Simulation summary

compound  system  theory  remark  E_vac − E_CBM [eV]
Sn2STe  sheet, +2% biaxial strain in its plane  GGA-PBE  -  3.53
BiSbSeTe2  nanosheet  HSE  doubtful  4.24
Bi2InSbTe6  nanosheet  r²SCAN  doubtful  4.53
ZrSSe  nanosheet  GGA-PBE  -  5.19